r2SCAN meta-GGA gives VMoAs₂ (Pmc2₁) a ⟨V_Bader⟩(V) of 10.5 Å^3, a ⟨V_Bader⟩(Mo) of 14.9 Å^3 and a ⟨V_Bader⟩(As) of 19.2 Å^3. r2SCAN+U predicts that Cs₃Rb₂PuF₉ (P-3m1) has a ⟨V_Bader⟩(Cs) of 39.9 Å^3, a ⟨V_Bader⟩(Rb) of 24.8 Å^3, a ⟨V_Bader⟩(Pu) of 16.6 Å^3 and a ⟨V_Bader⟩(F) of 19.0 Å^3. r2SCAN meta-GGA gives Ba6PtAu2Zn (R3) a ⟨V_Bader⟩(Ba) of 39.7 Å^3, a ⟨V_Bader⟩(Pt) of 47.0 Å^3, a ⟨V_Bader⟩(Au) of 49.5 Å^3 and a ⟨V_Bader⟩(Zn) of 54.5 Å^3. r2SCAN meta-GGA predicts that Ba2IrAl2 (R-3m) has a ⟨V_Bader⟩(Ba) of 44.0 Å^3, a ⟨V_Bader⟩(Ir) of 43.2 Å^3 and a ⟨V_Bader⟩(Al) of 14.4 Å^3. r2SCAN meta-GGA predicts that Zn₄O(PO₄)₂ (P2₁) has a ⟨V_Bader⟩(Zn) of 9.9 Å^3, a ⟨V_Bader⟩(P) of 2.7 Å^3 and a ⟨V_Bader⟩(O) of 13.4 Å^3. r2SCAN meta-GGA gives CaAgAl3 (I4mm) a ⟨V_Bader⟩(Ca) of 14.6 Å^3, a ⟨V_Bader⟩(Ag) of 31.6 Å^3 and a ⟨V_Bader⟩(Al) of 18.7 Å^3. r2SCAN meta-GGA predicts that Bi₁₂NbO₂₀ (I23) has a ⟨V_Bader⟩(Bi) of 20.5 Å^3, a ⟨V_Bader⟩(Nb) of 10.9 Å^3 and a ⟨V_Bader⟩(O) of 14.6 Å^3. r2SCAN+rVV10 gives C₁₀H₁₁Cl₄CuN₃ (P-1) a ⟨V_Bader⟩(Cu) of 12.8 Å^3, a ⟨V_Bader⟩(C) of 10.1 Å^3, a ⟨V_Bader⟩(N) of 13.1 Å^3, a ⟨V_Bader⟩(H) of 4.8 Å^3 and a ⟨V_Bader⟩(Cl) of 31.9 Å^3. r2SCAN meta-GGA gives Ca₂Co₂GeC (Immm) a ⟨V_Bader⟩(Ca) of 14.1 Å^3, a ⟨V_Bader⟩(Co) of 18.2 Å^3, a ⟨V_Bader⟩(Ge) of 25.0 Å^3 and a ⟨V_Bader⟩(C) of 15.5 Å^3. r2SCAN meta-GGA gives Sm₃AuO₆ (P-1) a ⟨V_Bader⟩(Sm) of 15.3 Å^3, a ⟨V_Bader⟩(Au) of 18.1 Å^3 and a ⟨V_Bader⟩(O) of 13.4 Å^3. r2SCAN+U gives Bi₂CuIrO₈ (Cmmm) a ⟨V_Bader⟩(Bi) of 13.9 Å^3, a ⟨V_Bader⟩(Cu) of 9.6 Å^3, a ⟨V_Bader⟩(Ir) of 11.7 Å^3 and a ⟨V_Bader⟩(O) of 12.4 Å^3. r2SCAN meta-GGA gives PdPtAl₂ (Fm-3m) a ⟨V_Bader⟩(Pd) of 19.8 Å^3, a ⟨V_Bader⟩(Pt) of 26.1 Å^3 and a ⟨V_Bader⟩(Al) of 5.6 Å^3. r2SCAN+rVV10 gives Na₂BiNpSe₄ (P2/m) a ⟨V_Bader⟩(Na) of 9.7 Å^3, a ⟨V_Bader⟩(Bi) of 23.4 Å^3, a ⟨V_Bader⟩(Np) of 22.1 Å^3 and a ⟨V_Bader⟩(Se) of 36.9 Å^3. r2SCAN meta-GGA predicts that K₂LiNpS₄ (P2/m) has a ⟨V_Bader⟩(K) of 20.9 Å^3, a ⟨V_Bader⟩(Li) of 4.1 Å^3, a ⟨V_Bader⟩(Np) of 18.5 Å^3 and a ⟨V_Bader⟩(S) of 33.3 Å^3. r2SCAN+rVV10 gives LaY₃Bi₄ (Cmmm) a ⟨V_Bader⟩(La) of 24.1 Å^3, a ⟨V_Bader⟩(Y) of 17.8 Å^3 and a ⟨V_Bader⟩(Bi) of 45.5 Å^3. r2SCAN meta-GGA predicts that ScTa6Cl18 (R-3) has a ⟨V_Bader⟩(Sc) of 9.9 Å^3, a ⟨V_Bader⟩(Ta) of 13.7 Å^3 and a ⟨V_Bader⟩(Cl) of 27.4 Å^3.